We ran GGA-PBEsol on the (001) surface of Sr2SiO4 [Fddd] (16.1 Å film) and found that its ionization potential is 5.84 eV.